Computed values

Formula & Space group & System & Method & Remark & Result \\
\hline
a free-standing (111) film of 5 cation layers cut from non-polar orthorhombic (Pbcn) HfO2 & - & indexed on a 4.9 × 5.7 × 5.2 Å cell, bare & r²SCAN+rVV10 & not checked against measurements & surface energy σ (mean of both faces) 1.71 J/m2; total energy relative to the bulk m-phase (P21/c) 632.9 meV per cation; E(parent bulk) − E(monoclinic P21/c bulk) 120.4 meV per cation; unsigned vacuum potential jump ΔV$_{vac}$ between opposite faces 0.00 eV \\
a free-standing (001) film of 7 cation layers cut from tetragonal (P42/nmc) ZrO2 & - & indexed on a 3.6 × 3.6 × 5.2 Å cell, bare & r²SCAN on r²SCAN+rVV10 geometries & not checked against measurements & surface energy σ (mean of both faces) 1.38 J/m2; total energy relative to the bulk m-phase (P21/c) 398.5 meV per cation; E(parent bulk) − E(monoclinic P21/c bulk) 79.8 meV per cation; unsigned vacuum potential jump ΔV$_{vac}$ between opposite faces 0.02 eV \\
a free-standing (001) film of 6 cation layers cut from β (C2/m) Ga2O3 & - & indexed on a 12.2 × 3.0 × 5.8 Å cell, 2×1 cell, with 2 H2O taken up on each face per 37 Å² cell & one-shot HSE06 on r²SCAN+rVV10 orbitals and geometries & the same calculation in r2SCAN+rVV10 missed its lab check & surface energy σ (mean of both faces, relative to the crystal and free H2O at 0 K) -0.18 J/m2; reaction energy per H$_2$O taken up by the bare film (negative if exothermic) -1.891 eV \\
free-standing (011) slab of monoclinic (P21/c) Hf$_{0.5}$Zr$_{0.5}$O$_2$ with 16 cation layers & - & alternating Hf and Zr planes, bare surfaces & r²SCAN+rVV10 & not checked against measurements & surface energy σ (mean of both faces) 1.89 J/m2; total energy relative to the bulk m-phase (P21/c) 276.9 meV per cation; unsigned vacuum potential jump ΔV$_{vac}$ between opposite faces 0.04 eV \\
a free-standing (112) film of 4 cation layers cut from anatase (I41/amd) TiO2 & - & bare & LDA on r²SCAN+rVV10 geometries & not checked against measurements & surface energy σ (mean of both faces) 1.08 J/m2; unsigned vacuum potential jump ΔV$_{vac}$ between opposite faces 0.00 eV \\
CoSi$_2$(153) surface & - & fluorite-type, no reconstruction, stoichiometric stepped surface with (111) terraces ending in a full Si-Co-Si layer, edge termination ranked second in stability by PBEsol at the midpoint of the chemical potential range, minimum coordination number 5 (on Si) & LDA on rescaled PBEsol geometries & not checked against measurements & surface energy σ 2.38 J/m2 \\
orthorhombic ScSi(001) surface & Cmcm, orthorhombic & axes: 4.0 × 9.9 × 3.7 Å & optB88-vdW//rev-vdW-DF2 & not checked against measurements & surface energy σ 1.51 J/m2 \\
orthorhombic ZrSi$_2$(110) surface & Cmcm, orthorhombic & outer planes as cut: Si/Si/Zr/Zr at depths of 0.0/0.7/1.2/2.0 Å, axes: 3.7 × 14.8 × 3.7 Å & RPBE//rev-vdW-DF2 & not checked against measurements & surface energy σ 2.05 J/m2 \\